{"compound": "orthorhombic ordered MgGe0.5Si0.5", "space_group": "Amm2", "method": "r2SCAN+D3(BJ)", "remark": "doubtful", "mean Fermi velocity [10⁵ m/s]": 7.430}
{"compound": "L12 PtPd3", "space_group": "Pm-3m", "method": "r²SCAN", "remark": "doubtful", "mean Fermi velocity [10⁵ m/s]": 2.624}
{"compound": "TaMoCo2", "space_group": "Pmmm", "method": "MS1", "remark": "doubtful", "mean Fermi velocity [10⁵ m/s]": 3.952}
{"compound": "TaPd", "space_group": "P4/nmm", "system": "-1.5% biaxial strain in the (001) plane", "method": "HSE06", "remark": "doubtful", "mean Fermi velocity [10⁵ m/s]": 6.147}
{"compound": "rhombohedral BaIr", "space_group": "R-3m", "system": "4 GPa", "method": "r²SCAN", "mean Fermi velocity [10⁵ m/s]": 2.713, "largest spin moment on one atom [μB]": 0.000}
{"compound": "TiS", "space_group": "P63/mmc", "system": "-2.4% biaxial strain in the (10-10) plane, other dimensions held", "method": "HISS", "mean Fermi velocity [10⁵ m/s]": 3.717, "energy relative to the unstrained cell [meV/atom]": 20.36, "mean in-plane stress, positive in tension [GPa]": -10.59}
{"compound": "rhombohedral ordered YTe0.5Se0.5", "space_group": "R3m", "system": "uniaxial [11-20] strain of +0.75%", "method": "PBEsol", "remark": "doubtful", "mean Fermi velocity [10⁵ m/s]": 2.962}
{"compound": "orthorhombic RhPt2Zn", "space_group": "Cmmm", "system": "(001)-plane biaxial strain: -4.5%", "method": "WC", "mean Fermi velocity [10⁵ m/s]": 4.526}